Computed values

DFT-r2SCAN predicts that ZnCu3MgSi [#160] has a shear modulus of 64 GPa and a Young's modulus of 163 GPa.
r2SCAN+U predicts that V3O4 [I41md] has a shear modulus of 62 GPa and a Young's modulus of 167 GPa.
DFT-r2SCAN predicts that Co2VO6 [P-31m] has a shear modulus of 142 GPa and a Young's modulus of 364 GPa.
DFT-r2SCAN gives TaMn2Fe6 [R-3] a shear modulus of 60 GPa and a Young's modulus of 159 GPa.
DFT-r2SCAN gives boron subarsenide (B6As) a shear modulus of 184 GPa and a Young's modulus of 418 GPa.
r2SCAN+U predicts that Mg7NiMn6O14 [R-3] has a shear modulus of 98 GPa and a Young's modulus of 245 GPa.
r2SCAN+U predicts that VFe2O5 [#91] has a shear modulus of 50 GPa and a Young's modulus of 136 GPa.
DFT-r2SCAN predicts that Co3NiTe8 [#164] has a shear modulus of 18 GPa and a Young's modulus of 47 GPa.
DFT-r2SCAN predicts that Nb5Cu3Ba8O24 [#38] has a shear modulus of 65 GPa and a Young's modulus of 165 GPa.
DFT-r2SCAN predicts that IrScH3 [#164] has a shear modulus of 59 GPa and a Young's modulus of 147 GPa.
DFT-r2SCAN predicts that Fe3CoO6 [#146] has a shear modulus of 93 GPa and a Young's modulus of 244 GPa.
DFT-r2SCAN predicts that RuCoSi2 [#4] has a shear modulus of 121 GPa and a Young's modulus of 306 GPa.
DFT-r2SCAN gives HfAlNaSe4 [#12] a shear modulus of 16 GPa and a Young's modulus of 41 GPa.
DFT-r2SCAN predicts that Ta3Fe7O18 [#149] has a shear modulus of 60 GPa and a Young's modulus of 160 GPa.
DFT-r2SCAN gives Mn2B [#63] a shear modulus of 132 GPa and a Young's modulus of 295 GPa.
r2SCAN+rVV10 gives GdSI [Pmmn] a shear modulus of 14 GPa and a Young's modulus of 34 GPa.
DFT-r2SCAN predicts that GaFe [#123] has a shear modulus of 75 GPa and a Young's modulus of 191 GPa.
DFT-r2SCAN predicts that MnMgBaN2 [#129] has a shear modulus of 32 GPa and a Young's modulus of 86 GPa.
r2SCAN+U+rVV10 gives CuSiO3 [#62] a shear modulus of 69 GPa and a Young's modulus of 183 GPa.
DFT-r2SCAN gives MgPd6Ga8 [R-3] a shear modulus of 44 GPa and a Young's modulus of 119 GPa.
DFT-r2SCAN predicts that MnNbSi [#189] has a shear modulus of 109 GPa and a Young's modulus of 266 GPa.
DFT-r2SCAN predicts that YMn2GaGe [I4mm] has a shear modulus of 53 GPa and a Young's modulus of 132 GPa.